DFT results

* a shorted capacitor of wurtzite Al0.67Sc0.33N (0001) on Mo(110) and under W(110), 8 cation planes thick, ordered alloy with zigzag chains of the rarer cation, bcc Mo and bcc W strained to fit the film, abrupt single-domain model, polarized toward the top interface: RPBE on r2SCAN+rVV10 geometries (remark: not checked against measurements) out-of-plane electric field in the film (negative when opposite to the polarization) 2.3 MV/cm
* single interstitial W atom in a-Al3O3N, q = 0, ensemble mean over amorphous models, lowest-energy site in each: PBEsol on r2SCAN geometries (remark: not checked against measurements; a learned potential made the glass) solution energy referenced to bulk W 5.48 eV, solution energy relative to a free W atom -3.67 eV
* amorphous 2:1:3 indium-gallium-zinc oxide, In atom (neighbours O at 2.11, 2.14, 2.18, 2.18, 2.43 and 2.58 Å; nearest metal Zn at 3.20 Å; 2.19 Å from the defect) at an O vacancy (charge +2; the missing O was bonded to 3 In and 1 Zn; nearest metals In at 2.2 Å, Zn at 2.4 Å, In at 2.4 Å, In at 2.5 Å and Zn at 2.8 Å): LAK on r2SCAN geometries (remark: such values missed their lab check, which had only other elements; a learned potential made the glass) ¹¹⁵In quadrupolar coupling constant C_Q 118 MHz, EFG asymmetry parameter η 0.53
* Sn on Ru's site in amorphous Ru72B28, mean over sites: r²SCAN (remark: a learned potential made the glass) QTAIM charge of Sn 0.74 e, Bader volume of Sn 14.3 Å3, atomic magnetic moment of Sn 0 Bohr magnetons, first-neighbour distance of the Sn atom 2.48 Å
* HfSiO4 in I4_1/amd, Ti-P pair (TiHf–PSi), ground-state configuration in each charge state: r²SCAN (remark: the supercell may bias an open shell's anisotropy; not checked against measurements) rate of change of the formation energy with equibiaxial tensile strain in (001), charge -1, Fermi level at the top of the valence band -68 meV/%, strain sensitivity of the defect formation energy under [100] uniaxial tensile stress, signed minimum over orientations (q = -1, Fermi level at VBM) -42 meV/%, strain coefficient of the formation energy (tension positive) for uniaxial loading along [100] with free lateral relaxation, most positive over orientations, charge -1, Fermi level at EV -23 meV/%
* Ta(CH3)3Cl2 + GeH2 → Ta(GeH2Cl)(CH3)3Cl (insertion, gas phase): ωB97M-V//ωB97X-D3(BJ) (remark: this method missed its lab check on transition metals' reaction enthalpies; the bond is only partly broken in the product) enthalpy of reaction at 298 K -100.8 kJ mol⁻¹, Gibbs free energy of reaction at 100 °C and 1 bar -31.9 kJ mol⁻¹, Gibbs free energy of reaction at 200 °C and 1 bar -14.3 kJ mol⁻¹, Gibbs free energy of reaction at 300 °C and 1 bar 3.1 kJ mol⁻¹, Gibbs free energy of reaction at 400 °C and 1 bar 20.2 kJ mol⁻¹
* monoclinic HfO2 in P21/c, vacancy of O next to interstitial H, on the O site with 3 Hf neighbours at a mean 2.08 Å, net spin 1 μB at charge 0 and 0 μB at charge -1, in a metastable form at charge -1: HSE06 (remark: one charge is never the lowest (negative U); the host also self-traps holes; such energies were too low in their lab check) vertical optical emission energy, defect to valence band, charge -1 before capture 3.52 eV
* α-cristobalite SiO2(101) with 4.9 OCH3 per nm², band of the O-C stretch of CH3 bonded to O (mixed with the Si-O stretch of O bonded to C and Si; 8 modes per cell), 1.6 nm² cell: PBEsol avg. bond length (stretching bonds) 1.422 Å
* C2H5/Al-terminated Al3Ti(110) with an C precoverage of 10.7 nm⁻², 1.4 nm² surface supercell: rev-vdW-DF2 (remark: the surface itself rearranges; the layer rearranges into a lower form than its reference; the layer has a lower arrangement that the search missed; may include a further rebuilding of the surface) change in surface work function after adsorption 0.12 eV, harmonic ν_max of the adsorbate 2979 cm⁻¹
* (CH3)2NNH2 on PF3/Rh(111) at a precoverage of 3.0 PF3/nm², 1.01 nm² surface supercell: rev-vdW-DF2 (remark: this method missed its lab check on clean surfaces) adsorption energy, with more negative values meaning stronger binding -2.02 eV, adsorption energy difference from the bare surface (positive if weaker) -0.32 eV
* (CH3)2NNH2* → CH3N(CH2)NH2* + H* on Ir(111) precovered with 7.8 Cl/nm², 1.03 nm² surface supercell: rev-vdW-DF2 (remark: the search may have missed a lower arrangement of the layer) C-H bond length in the transition state (breaking bond) 1.43 Å, modulus of the imaginary harmonic frequency of the transition structure on a rigid slab 684 cm⁻¹, net atomic Bader charges summed over the adsorbate in the transition state 0.44 e, ZPE correction to the forward barrier -0.14 eV
* monoclinic ZrO2 in P21/c, Ge on Zr's site next to Y on Zr's site, charge 0, spin 1/2, about C1 symmetry, nucleus: Zr with 7 O at 2.07 to 2.21 Å, 2.18 Å from the atom with the most spin: r2SCAN on HSE06 geometries (remark: a lower, rearranged state exists; the isotropic part lacks core polarization; in a test radical the isotropic part was over 25% off the all-electron value) b(⁹¹Zr) (axial hf coupling, A∥ = a + 2b) 0.33 MHz
* amorphous In-Zn oxide (In:Zn = 1:1), Zn atom (bonded to 4 O; 3.49 Å from the defect) at interstitial H (charge +1; as a hydroxyl; nearest metals In at 2.4 Å, Zn at 2.4 Å, In at 2.7 Å, Zn at 2.7 Å and In at 2.7 Å): r²SCAN (remark: not checked against measurements; a learned potential made the glass; without the cell's charged background, about 0.2 eV higher per unit of positive charge; with the core hole its sign may differ) initial-state Zn 1s core-level binding energy shift relative to the Zn average in the defect-free film -0.15 eV, Zn 1s BE shift (initial state only, same atom, defective minus pristine) 0.07 eV
* polar orthorhombic (Pca21) ZrO2 with N on 3.12% of the anion sites and compensating vacancies on 1.56% of the O sites, (001) film at -2% biaxial strain, Zr32O61N2 cell, uniform polarization reversal through the tetragonal structure: r2SCAN+rVV10 (remark: not checked against measurements) activation barrier for ferroelectric switching 33.9 meV per formula unit, energy of the switched state relative to the initial state, with the dopant sites unchanged 14.5 meV per formula unit, half the switched polarization along c 55.1 μC/cm2
* a regular Si-Si bond near the interface of SiO2 on Si0.75Ge0.25(001) strained to Si, 1.5 Å into the Si0.75Ge0.25 from interface 1: HSE06 (remark: one site in one model; shallow levels aren't counted) charge state stable throughout the band gap of Si0.75Ge0.25 0.00 e
* S on As's site near the interface of Al2O3 on As-terminated In0.5Ga0.5As(001), 4.0 Å into the In0.5Ga0.5As from interface 1, the upper As-terminated (001) face of In0.5Ga0.5As against Al2O3: HSE06 (remark: one site in one model; one charge is only metastable; this method missed its lab check) energy of the +1/0 transition level relative to the valence-band edge of In0.5Ga0.5As 0.95 eV, energy of the +1/-1 transition level relative to the valence-band edge of In0.5Ga0.5As 0.94 eV, energy of the 0/-1 transition level relative to the valence-band edge of In0.5Ga0.5As 0.93 eV
* ordered AlSb0.125As0.875 in F-43m, Be dopant on an Al site (BeAl), ordered-alloy host, Wyckoff position 16e, coordinated by 3 As and 1 Sb (mean bond length 2.49 Å): r2SCAN with HSE06 band edges + a hydrogenic model with r2SCAN's band mass (remark: this method missed its lab check) transition level ε(0/-) measured from the VBM 0.08 eV, transition level ε(0/-) measured down from the CBM 1.57 eV
* Si2N2O in Cmc21, Al on Si's site next to O on N's site, charge -1, spin 1/2, about C1 symmetry, nucleus: Si with 1 O at 1.62 Å and 2 N at 1.74 to 1.75 Å, with the most spin: HSE06 (remark: this charge is never the stable one) spin-up minus spin-down electron count in the atom's Voronoi cell 0.621 electrons, spin-up minus spin-down s occupation in the atom's PAW sphere 0.099 electrons, p contribution to the site's PAW-sphere spin magnetisation 0.166 electrons, d-orbital spin population in the atom's PAW sphere 0.020 electrons
* CdI2(s), layered P3m1 phase, primitive cell with Z = 13: rev-vdW-DF2 D_calc 5.591 g/cm3, lattice constant a 4.287 Å, lattice constant c 88.843 Å
* H3O⁺-assisted hydrolysis of Si(CH3)F2–OSiH3 (a cluster mimicking low-k organosilica) at the Si–O bond in water, +3 explicit H2O, 1 M etchant, associative route, 2nd alternative to the lowest route found: ωB97M-V/SMD//B3LYP-D4 (remark: this method missed its lab check; probably too high, as the hydronium must stay beside the bond) maximum Gibbs energy rise from the reactants or any minimum to a later transition state at 25 °C 100.4 kJ mol⁻¹
* amorphous Si3N4 surface with 4.3 F/nm² and 4.3 NH/nm², etch step (*N)2(*NH)SiF + HF(g) + HF(g) → (*N)2SiF2···*NH2 + HF(g) (HF adding across the Si-N back bond (to *NH), with a second HF as the proton's relay), at the Si initially bonded to F (1.59 Å) and three N (1.69, 1.80 and 1.84 Å), 1.16 nm² cell: r2SCAN+rVV10 (remark: not checked against measurements; its edge-sharing tetrahedra may be unusually reactive; one patch of a glass that a learned potential made; one site of one small amorphous model; other bonds change too; the surface is metastable, as it has a lower form) reaction energy from separated reactants to separated products -2.92 eV
* SiClF adsorbed on Si-terminated HfSi(210) (axes b < c < a): RPBE//rev-vdW-DF2 (remark: the same calculation in rev-vdW-DF2 missed its lab check) E_form using HF, SiH4, HCl and H2 gases as references -2.10 eV
* ZrSiO4 in I41/amd, N on O's site next to a vacancy of O, charge +2, spin 1/2, about Cs symmetry, nucleus: O with 1 Si at 1.63 Å and 2 Zr at 2.15 to 2.21 Å, 2.97 Å from the atom with the most spin, mean of 2 alike: r2SCAN on HSE06 geometries (remark: the sign means little, as η is near 1) ¹⁷O nuclear quadrupole coupling e²Qq/h -2.43 MHz
* amorphous In-Ga-Zn oxide (In:Ga:Zn = 1:3:2), Zn atom (bonded to 4 O; 3.44 Å from the defect) at an O vacancy holding two H (charge 0; as two H on metals; the missing O was bonded to 2 Ga and 2 Zn; nearest metals Zn at 1.9 Å, Ga at 2.0 Å, Ga at 2.1 Å, Zn at 2.4 Å and Zn at 3.4 Å): r²SCAN (remark: not checked against measurements; a learned potential made the glass; with the core hole its sign may differ) initial-state Zn 1s core-level binding energy shift relative to the Zn average in the defect-free film 0.27 eV, Zn 1s BE shift (initial state only, same atom, defective minus pristine) 0.08 eV